DFT results

## In4AlP5 (R3m), (11-20) surface, 8.3 Å film
PBEsol results
IP: 5.4 eV

## monoclinic Mg4ZnS5(100) (C2/m, #12), 5.3 Å thin film
r2SCAN results
remark: doubtful: it includes the strain energy of another functional's geometry
surface energy σ: 1.1 J/m²

## trigonal Sn3SeTe2(10-10) (P-3m1, #164), 15.1 Å thin film
r2SCAN results
EA: 4.0 eV

## tetragonal HfZrSi2O8 (I-4m2, #119), neutral oxygen vacancy (site 1 of 2), 36-atom supercell, referenced to the pure elements
MACE-MPA-0+D3(BJ) (machine-learned potential) results
formation energy: 5.8 eV

## trigonal GaAlAsSb(11-20) (P3m1, #156), 8.4 Å thin film
HSE06 results
EA: 3.7 eV

## Tl3NS3 (R3m)
PET-MAD-S 1.6 (machine-learned potential) results
formation energy from the elements: 0.0 eV per atom

## rhombohedral ScAl2GaO6 (R3, #146)
PBE results
remark: doubtful: it includes the strain energy of another functional's geometry
formation energy from the elements: -2.8 eV per atom

## Ba4Ti3SnO12 (R3m)
PBE results
mass per unit volume: 6.042 g/cc
average nearest-neighbour interatomic distance: 2.106 Å
length of lattice vector a: 11.59 Å
cell parameter along the c axis: 7.119 Å
average nearest-neighbor distance around Ti (CN = 3): 1.895 Å
average nearest-neighbor distance around Sn (CN = 3): 2.102 Å

## chalcopyrite CdSiAs2 (I-42d, #122), zinc substituting for cadmium, 1/8 substitution
PBE0@PBE results
calculated widest band gap in the vicinity of the Fermi level: 1.950 eV
calculated HOMO-LUMO gap: 1.950 eV
experiment: undoped CdSiAs2 (chalcopyrite, I-42d): band gap 1.55 eV (298 K, direct)

## cubic TiSiO4 (F-43m, #216), neutral oxygen vacancy, cell size N_atoms = 24
PBEsol+U results
calculated widest band gap in the vicinity of the Fermi level: 2.849 eV
calculated HOMO-LUMO gap: 2.849 eV

## Pd2Si (P-62m), (10-10) surface, 5.6 Å film
revPBE results
density of states within about 0.2 eV of the Fermi energy: 0.303 states/eV per atom

## monoclinic SnGeO4 (P21/m, #11)
rigid-ion Morse (force field) results
remark: doubtful
cell volume per atom: 12 A^3/atom

## zincblende AlAs(110) (F-43m, #216), 18.1 Å thin film
WC results
IP: 5.3 eV
experiment: AlAs (F-43m): ionisation energy 6 eV

## rhombohedral Li5Sn2 (R-3m, #166)
PBE results
density of states within about 0.4 eV of the Fermi energy: 0.180 states/eV per atom

## hexagonal Mo3InTe3(0001) (P63/m, #176), 4.6 Å thin film
PBE results
surface energy σ: 0.8 J/m²

## cubic NbO (Pm-3m, #221)
LDA results
density of states within about 0.4 eV of the Fermi energy: 0.391 states/eV per atom